First-principles data

Task: estimate the PET-OMat-S (machine-learned potential) result for Nb substituting for Zn in stannite Cu2ZnSiTe4 (space group I-42m) (1 in 4).
Answer: substitution energy 2.02 eV